Simulation summary

We ran scalar-relativistic CCSD(T) on an isolated neutral Be–La atom pair (head-on approach along the lowest potential curve found, at the stated c.m. energy) (remark: not checked against measurements) and found that its distance of closest approach (at 1 eV) is 2.016 Å, its distance of closest approach (at 10 eV) is 1.433 Å, its distance of closest approach (at 30 eV) is 1.153 Å, its distance of closest approach (at 100 eV) is 0.843 Å, its distance of closest approach (at 300 eV) is 0.600 Å and its distance of closest approach (at 1000 eV) is 0.3841 Å. We ran scalar-relativistic LDA on an isolated neutral Al–Fe atom pair (head-on approach along the lowest potential curve found, at the stated c.m. energy) (remark: not checked against measurements) and found that its distance of closest approach (at 1 eV) is 1.614 Å, its distance of closest approach (at 3 eV) is 1.522 Å, its distance of closest approach (at 10 eV) is 1.334 Å, its distance of closest approach (at 30 eV) is 1.113 Å, its distance of closest approach (at 100 eV) is 0.876 Å and its distance of closest approach (at 300 eV) is 0.654 Å. When an isolated pair of neutral Nb and Cs atoms (lowest electronic state found, head-on collision, by centre-of-mass energy) is calculated with scalar-relativistic ωB97M-V (remark: not checked against measurements), the distance of closest approach (at 1 eV) is 2.292 Å, the distance of closest approach (at 3 eV) is 2.101 Å, the distance of closest approach (at 10 eV) is 1.843 Å, the distance of closest approach (at 30 eV) is 1.575 Å, the distance of closest approach (at 100 eV) is 1.266 Å and the distance of closest approach (at 300 eV) is 0.981 Å. We ran scalar-relativistic PBE0 on an isolated pair of neutral Ti and W atoms (lowest electronic state found, head-on collision, by centre-of-mass energy) (remark: not checked against measurements) and found that its distance of closest approach (at 300 eV) is 0.836 Å, its distance of closest approach (at 1000 eV) is 0.621 Å and its distance of closest approach (at 3000 eV) is 0.4449 Å.